DFT results

Formula & Symmetry & Theory & Remark & Energy of mixing ΔE$_{mix}$ (reference states: AlSeAt and AlTeAt, both in space group C2/m) [meV atom⁻¹] \\
\hline
Al2TeSeAt2 & P-1 & r2SCAN+D4 & doubtful: it includes the strain energy of another functional's geometry & 3.145 \\